Calculated properties

amorphous InGaZnO4 of low density (5.24 g/cm³), Ga atom (bonded to 4 O at 1.84 to 1.89 Å), defect-free, quenched sample 1; DFT (r2SCAN) (remark: such values missed their lab check; a learned potential made the glass); ⁷¹Ga C_Q: 12.5 MHz; electric field gradient asymmetry parameter: 0.63